{"formula": "alpha-cristobalite SiO2 (101) surface carrying 4.9 × 10¹⁴ single silanols/cm²", "case": "band of the bend of OH bonded to Hf and Si (the lower in wavenumber of 2 such; one mode per cell) at the reacting site before the step Hf-O-H* + AlMe3 → Hf-O-AlMe2* + CH4 (earlier: HfCl4 binds at O-H and loses Cl as HCl, then H2O replaces the grafted group's Cl with OH, releasing HCl (three times)), in-plane cell area of 1.6 nm²", "xc": "DFT-PBEsol", "remark": "not checked against measurements; less sure, as it couples to atoms that were held; rough, from few k-points", "infrared intensity per cell, sum of the two in-plane polarizations [km/mol]": 150}